NiSnTe$_2$ (space group R$\bar{3}$m)
functional: r2SCAN meta-GGA
density of states N(E) averaged over approximately E$_F$ ± 0.2 eV: 0.670 states/eV per atom
⟨v$_F$⟩: 6.733 10⁵ m/s
free-carrier plasma energy averaged over all directions: 6.565 eV
intraband plasma frequency ω$_p$ (E ∥ ab): 6.342 eV
c-axis Drude plasma frequency: 6.989 eV
(ρλ)_avg over directions: 9.177 10⁻¹⁶ Ω m²

EuAgSn$_3$ (space group I4mm)
functional: PBEsol+U
density of states N(E) averaged over approximately E$_F$ ± 0.2 eV: 0.304 states/eV per atom
spin polarization near the Fermi level: 8.27 %
largest local spin magnetic moment μ$_{spin}$: 6.763 μB

CaIr2Al3 (space group P4/mmm)
functional: DFT (PBEsol)
density of states N(E) averaged over approximately E$_F$ ± 0.2 eV: 0.264 states/eV per atom
Voigt–Reuss–Hill shear modulus: 83.67 GPa
Young's modulus E in the Hill approximation: 205.4 GPa
second-order elastic constant C$_{11}$: 269.6 GPa
second-order elastic constant C$_{12}$: 60.87 GPa
second-order elastic constant C$_{13}$: 79.48 GPa

Nb$_3$Ru$_4$Cu (space group I4/mmm)
functional: HISS
density of states N(E) averaged over approximately E$_F$ ± 0.2 eV: 0.149 states/eV per atom